Calculations on ZnAlPS in R3m (at 300 K) with r²SCAN yield a phononic part of the thermal conductivity of 22 W m-1 K-1, a monoisotopic lattice thermal conductivity of 22 W m-1 K-1, a lattice thermal conductivity of a polycrystal with 100 nm grains of 9.6 W m-1 K-1, a lattice thermal diffusivity α_L of 12 mm²/s, a volumetric heat capacity at constant volume of 1.78 MJ/(m³ K) and a specific-heat-weighted anharmonic phonon linewidth in percent of frequency of 0.85.

Calculations on Ca2TaWN5 in Cmc21 (at 300 K) with r²SCAN yield a phononic part of the thermal conductivity of 4.1 W m-1 K-1, a monoisotopic lattice thermal conductivity of 4.1 W m-1 K-1, a lattice thermal conductivity of a polycrystal with 100 nm grains of 3.3 W m-1 K-1, a lattice thermal diffusivity α_L of 1.8 mm²/s, a volumetric heat capacity at constant volume of 2.32 MJ/(m³ K) and a specific-heat-weighted anharmonic phonon linewidth in percent of frequency of 2.6.

Calculations on baddeleyite-type TiO2 (at 600 K) with r²SCAN yield a frequency below which phonons contribute 50% of κ_L in 100 nm grains of 152 1/cm and a frequency below which phonons contribute 90% of κ_L in 100 nm grains of 429 1/cm.

Calculations on BaAg2GeSe2S2 in C2 with r2SCAN+rVV10 yield a mean Ag on-site force constant of 52 N/m, a mean Ba on-site force constant of 61 N/m, a mean Ge on-site force constant of 238 N/m, a mean Se on-site force constant of 113 N/m and a mean S on-site force constant of 119 N/m.

Calculations on Y2As4O9 in P-1 with r²SCAN yield a per-axis rms displacement of Y atoms from equilibrium at 0 K of 0.038 Å, a per-axis rms displacement of As atoms from equilibrium at 0 K of 0.041 Å and a per-axis rms displacement of O atoms from equilibrium at 0 K of 0.063 Å.

Calculations on Mg30CdZnO32 in P4/mmm with r²SCAN yield a per-axis rms displacement of Mg atoms from equilibrium at 298 K of 0.064 Å, a per-axis rms displacement of Cd atoms from equilibrium at 298 K of 0.058 Å, a per-axis rms displacement of Zn atoms from equilibrium at 298 K of 0.068 Å and a per-axis rms displacement of O atoms from equilibrium at 298 K of 0.064 Å.

With r2SCAN + SOC, we obtain for free holes in ordered InSb0.5P0.5 in I-42d (remark: The undoped crystal's own electrons and holes change the coefficient by 10 μV/K or more up to 10¹⁸ per cm³ at 600 K and up to 10¹⁹ at 900 K, and the second set's often at heavier doping and lower temperature too. Those values, of which some even have their sign reversed, hang on the gap, and on giving electrons and holes the same relaxation time. r2SCAN usually makes a gap too narrow. HSE06 gives these bands a gap of 0.69 eV) a Seebeck coefficient at 600 K and a carrier concentration of 1e+18 cm⁻³ of 459 μV/K, a Seebeck coefficient at 600 K and a carrier concentration of 1e+19 cm⁻³ of 342 μV/K, a Seebeck coefficient at 600 K and a carrier concentration of 1e+20 cm⁻³ of 176 μV/K and a Seebeck coefficient at 600 K and a carrier concentration of 1e+21 cm⁻³ of 73 μV/K.

Calculations on MgMnVF6 in P42nm with r2SCAN+U yield a vibrational Helmholtz energy A_vib at 50 K of 53 meV/atom, a vibrational Helmholtz energy A_vib at 100 K of 51 meV/atom, a vibrational Helmholtz energy A_vib at 200 K of 41 meV/atom, a vibrational Helmholtz energy A_vib at 298 K of 22 meV/atom, a vibrational Helmholtz energy A_vib at 600 K of -75 meV/atom and a vibrational Helmholtz energy A_vib at 1000 K of -261 meV/atom.

Calculations on ordered Mg0.125Zn0.875O in Cm with r²SCAN yield a highest polar LO phonon frequency of 604 1/cm.

With r²SCAN, we obtain for SrAlGeH in P3m1 (at 300 K) a lattice thermal conductivity κ_L in the a direction of 9.9 W m-1 K-1, a κ_ph ∥ b of 9.9 W m-1 K-1 and a lattice thermal conductivity along [001] of 6.8 W m-1 K-1.

Calculations on Sr2CoWO6 in P21/c with r2SCAN+U yield an E_form of -2.6 eV per atom.

With r2SCAN and PBEsol+U, we obtain for MnTiVSe2S2 in Cm a stiffness coefficient c44 of 38.9 GPa, a stiffness coefficient c55 of 33.2 GPa, a stiffness coefficient c66 of 43.2 GPa, a stiffness coefficient c15 of -2.8 GPa, a stiffness coefficient c25 of -2.1 GPa and a stiffness coefficient c35 of -9.2 GPa.

With r2SCAN+U, we obtain for Cu2GaCrO4 in P-3m1 an average volume per atom of 11 Å^3/atom.

Calculations on CaRu2P2 in I4/mmm with HSE06 + SOC yield an intrinsic S at T = 300 K (DOS scattering model) of -2 μV/K, an intrinsic S at T = 600 K (DOS scattering model) of -4 μV/K and an intrinsic S at T = 900 K (DOS scattering model) of -7 μV/K.

Calculations on SrBiO2I in Cmcm with r²SCAN yield a highest polar LO phonon frequency of 563 1/cm.

With r²SCAN, we obtain for K3Ca2RuO6 in C2/m a mean K on-site force constant of 59 N/m, a mean Ca on-site force constant of 149 N/m, a mean Ru on-site force constant of 475 N/m and a mean O on-site force constant of 150 N/m.

Calculations on the Ge 3d core level of BeZnGe2As4 in I-4 (reference: germanium, in space group 227) with r²SCAN yield a core-level-to-VBM binding energy difference of 29.80 eV, a binding energy shift ΔE_B of 0.44 eV, an initial-state shift of 0.36 eV and a core-hole screening contribution to the binding energy shift of 0.08 eV.

With r²SCAN, we obtain for KV5Se8 in Cm an average phonon frequency of 163 1/cm, a Debye temp. (from avg. phonon frequency) of 312 K, a largest phonon band gap of 0 1/cm, a ZPE of 30.3 meV/atom and a specific heat capacity at constant volume c_V (T = 298 K) of 0.356 J/(g K).

With r2SCAN+rVV10 and r2SCAN, we obtain for Ag2ScGaSe4 in I-4 a band center of the strongest IR absorption of 274 1/cm, an integrated intensity of the strongest infrared absorption band of 577 km/mol, an IR intensity summed over all modes of 1614 km/mol and a highest polar LO phonon frequency of 308 1/cm.

Calculations on V2Si4O11 in P-1 with r2SCAN+U yield a per-axis rms displacement of V atoms from equilibrium at 0 K of 0.040 Å, a per-axis rms displacement of Si atoms from equilibrium at 0 K of 0.041 Å and a per-axis rms displacement of O atoms from equilibrium at 0 K of 0.057 Å.

Calculations on CaYPt2 in P4/mmm with r²SCAN yield a superconducting T_c for a Coulomb pseudopotential of 0.10 of 0.00 K and a superconducting T_c for a Coulomb pseudopotential of 0.16 of 0.00 K.

With r2SCAN + SOC, we obtain for conduction electrons in P2S7 in P-1 a Seebeck coefficient at 900 K and a carrier concentration of 1e+18 cm⁻³ of -718 μV/K, a Seebeck coefficient at 900 K and a carrier concentration of 1e+19 cm⁻³ of -520 μV/K, a Seebeck coefficient at 900 K and a carrier concentration of 1e+20 cm⁻³ of -324 μV/K and a Seebeck coefficient at 900 K and a carrier concentration of 1e+21 cm⁻³ of -143 μV/K.

Calculations on electrons in Sn5O2(PO4)2 in P-1 with HSE06 + SOC yield a highest power factor normalised by the relaxation time at 300 K of 4.4 ×10¹⁰ W/(m K² s), a highest power factor normalised by the relaxation time at 600 K of 7.9 ×10¹⁰ W/(m K² s) and a highest power factor normalised by the relaxation time at 900 K of 10 ×10¹⁰ W/(m K² s).

With r2SCAN + SOC, we obtain for holes in Mg3HfTi2N6 in C2/m (remark: The undoped crystal's own electrons and holes change the coefficient by 10 μV/K or more up to 10¹⁹ per cm³ at 900 K, and the second set's often at heavier doping and lower temperature too. Those values hang on the gap, and on giving electrons and holes the same relaxation time. r2SCAN usually makes a gap too narrow. HSE06 gives these bands a gap of 1.49 eV) a Seebeck coefficient at 600 K and a carrier concentration of 1e+18 cm⁻³ of 621 μV/K, a Seebeck coefficient at 600 K and a carrier concentration of 1e+19 cm⁻³ of 426 μV/K, a Seebeck coefficient at 600 K and a carrier concentration of 1e+20 cm⁻³ of 242 μV/K and a Seebeck coefficient at 600 K and a carrier concentration of 1e+21 cm⁻³ of 118 μV/K.